Computed values

Compound & System & Method & Remark & Result \\
\hline
one CH4 molecule on free-standing pristine hexagonal bilayer SiO2 & at the transition state for passing through & r2SCAN+rVV10 & - & harmonic wavenumber of the guest with the sheet held still (7th highest mode) 1377 cm-1; harmonic wavenumber of the guest with the sheet held still (8th highest mode) 1350 cm-1; harmonic wavenumber of the guest with the sheet held still (9th highest mode) 1326 cm-1; harmonic wavenumber of the guest with the sheet held still (10th highest mode) 525 cm-1; harmonic wavenumber of the guest with the sheet held still (11th highest mode) 473 cm-1; harmonic wavenumber of the guest with the sheet held still (12th highest mode) 388 cm-1 \\
one Ar atom on free-standing monolayer 1H-WS2 with two S vacancies, one in each face and as close as they can be & at the transition state for passing through & r2SCAN+rVV10 & bonds of the sheet break open; new bonds form within the sheet; an electronic state is unsure & harmonic wavenumber of the guest with the sheet held still (highest mode) 312 cm-1; harmonic wavenumber of the guest with the sheet held still (2nd highest mode) 240 cm-1 \\
individual Se atom on a suspended, defect-free single-layer h-BN membrane & where it lands & r2SCAN+rVV10 & - & harmonic wavenumber of the guest with the sheet held still (highest mode) 204 cm-1 \\
one H2O molecule on free-standing monolayer h-BN with a triangular nine-atom hole (six B and three N) whose 9 rim atoms each carry one H & at the transition state for passing through & r2SCAN+rVV10 & the top lies outside the opening, and another way may avoid it; within the noise & harmonic wavenumber of the guest with the sheet held still (7th highest mode) 59 cm-1; harmonic wavenumber of the guest with the sheet held still (8th highest mode) 41 cm-1 \\
one NH3 molecule on free-standing graphene with a ten-atom hole (two fused rings) whose 8 rim atoms each carry one H & at the transition state for passing through & r2SCAN+rVV10 & - & harmonic wavenumber of the guest with the sheet held still (highest mode) 3611 cm-1; harmonic wavenumber of the guest with the sheet held still (2nd highest mode) 3588 cm-1; harmonic wavenumber of the guest with the sheet held still (3rd highest mode) 3466 cm-1; harmonic wavenumber of the guest with the sheet held still (4th highest mode) 1657 cm-1; harmonic wavenumber of the guest with the sheet held still (5th highest mode) 1642 cm-1; harmonic wavenumber of the guest with the sheet held still (6th highest mode) 1055 cm-1 \\
one He atom on free-standing monolayer h-BN with a triangular nine-atom hole (six B and three N) whose 9 rim atoms each carry one H & at the transition state for passing through & r2SCAN+rVV10 & - & harmonic wavenumber of the guest with the sheet held still (highest mode) 135 cm-1; imaginary wavenumber along the path with the sheet held still 118 cm-1 \\
one Cl atom on free-standing graphene with a six-atom hole (one ring) whose 6 rim atoms each carry one H & where it lands & r2SCAN+rVV10 & - & harmonic wavenumber of the guest with the sheet held still (highest mode) 122 cm-1; harmonic wavenumber of the guest with the sheet held still (2nd highest mode) 112 cm-1; harmonic wavenumber of the guest with the sheet held still (3rd highest mode) 105 cm-1 \\
one B atom on free-standing monolayer h-BN with a divacancy & at the transition state for passing through & r2SCAN+rVV10 & changing places with one of the sheet's atoms may be far easier & harmonic wavenumber of the guest with the sheet held still (highest mode) 1032 cm-1; harmonic wavenumber of the guest with the sheet held still (2nd highest mode) 720 cm-1; harmonic wavenumber of the guest with the sheet held still (3rd highest mode) 428 cm-1 \\
one Xe atom on free-standing monolayer h-BN with a ten-atom hole (two fused rings) whose 8 rim atoms each carry one H & the relaxed defect's two sides differ, and one is called the upper, at the transition state for passing through & r2SCAN+rVV10 & within the noise & harmonic wavenumber of the guest with the sheet held still (highest mode) 93 cm-1; harmonic wavenumber of the guest with the sheet held still (2nd highest mode) 71 cm-1; real wavenumber along the path with the sheet held still 12 cm-1 \\
individual Ne atom on a defect-free, free-standing trigonal prismatic (1H) WSe2 monolayer & at the transition state for passing through & r2SCAN+rVV10 & - & harmonic wavenumber of the guest with the sheet held still (highest mode) 429 cm-1; harmonic wavenumber of the guest with the sheet held still (2nd highest mode) 422 cm-1 \\
one Ar atom on free-standing monolayer h-BN with a six-atom hole (one ring) whose 6 rim atoms each carry one H & at the transition state for passing through & r2SCAN+rVV10 & - & harmonic wavenumber of the guest with the sheet held still (highest mode) 214 cm-1; harmonic wavenumber of the guest with the sheet held still (2nd highest mode) 200 cm-1 \\
individual He atom on a defect-free, free-standing trigonal prismatic (1H) TaS2 monolayer & at the transition state for passing through & rev-vdW-DF2 & - & harmonic wavenumber of the guest with the sheet held still (highest mode) 738 cm-1; harmonic wavenumber of the guest with the sheet held still (2nd highest mode) 672 cm-1; imaginary wavenumber along the path with the sheet held still 554 cm-1 \\
one oxygen atom on free-standing single-layer hexagonal BN containing a single nitrogen vacancy & the relaxed defect's two sides differ, and one is called the upper, at the transition state for passing through & r2SCAN+rVV10 & - & harmonic wavenumber of the guest with the sheet held still (highest mode) 818 cm-1; harmonic wavenumber of the guest with the sheet held still (2nd highest mode) 728 cm-1 \\
one Xe atom on free-standing graphene with a ten-atom hole (two fused rings) whose 8 rim atoms each carry one H & at the transition state for passing through & r2SCAN+rVV10 & - & harmonic wavenumber of the guest with the sheet held still (highest mode) 105 cm-1 \\
one Ne atom on free-standing monolayer 1H-WS2 with two S vacancies, one in each face and as close as they can be & at the transition state for passing through & r2SCAN+rVV10 & bonds of the sheet break open; new bonds form within the sheet & harmonic wavenumber of the guest with the sheet held still (highest mode) 320 cm-1; harmonic wavenumber of the guest with the sheet held still (2nd highest mode) 166 cm-1 \\
one phosphorus atom on free-standing single-layer hexagonal BN containing a single nitrogen vacancy & the relaxed defect's two sides differ, and one is called the upper, at the transition state for passing through & r2SCAN+rVV10 & - & harmonic wavenumber of the guest with the sheet held still (highest mode) 708 cm-1; harmonic wavenumber of the guest with the sheet held still (2nd highest mode) 707 cm-1; harmonic wavenumber of the guest with the sheet held still (3rd highest mode, negative if imaginary) -163 cm-1 \\
one Si atom on free-standing graphene with a divacancy & at the transition state for passing through & r2SCAN+rVV10 & - & harmonic wavenumber of the guest with the sheet held still (highest mode) 388 cm-1; harmonic wavenumber of the guest with the sheet held still (2nd highest mode) 284 cm-1; harmonic wavenumber of the guest with the sheet held still (3rd highest mode, negative if imaginary) -119 cm-1 \\